Calculated properties

crystal; case; theory; remark; minimum energy thermochemically required for the reaction at 0 K [eV]
gas-phase dissociative ionization e⁻ + GeF4(thf) → GeF4 + THF⁺ + 2 e⁻; thf: tetrahydrofuran; PBE0-D3(BJ)//ωB97X-D3(BJ); not checked against measurements; 9.60
gas-phase dissociative electron attachment e⁻ + Ru(EtCp)(dmpd) → Ru(dmpd) + EtCp⁻; dmpd: 2,4-dimethylpentadienyl; r2SCAN-D4//ωB97X-D3(BJ); not checked against measurements; 3.63
ZrCl3⁺ + O2CH⁻ channel in the electron-impact ion-pair dissociation of gas-phase ZrCl3(O2CH); -; r2SCAN-D4//ωB97X-D3(BJ); not checked against measurements; 9.57
O⁻ + CrO(OH)⁺ ion-pair channel of gas-phase CrO2(OH) under electron impact; -; r2SCAN-D4//ωB97X-D3(BJ); "not checked against measurements; the double hybrid and the other functionals disagree"; 12.50